Calculated properties

Crystal & Space group & Case & Theory & Result \\
\hline
RbAgBr3 & I4/m, No. 87 & - & PET-MAD-S 1.6 (machine-learned potential) & enthalpy of formation -1.17 eV atom⁻¹ \\
FrCrF6 & R-3m, No. 166 & spins alternating (10-10) planes & DFT (r2SCAN) & magnetic moment 0.00 Bohr magnetons per atom \\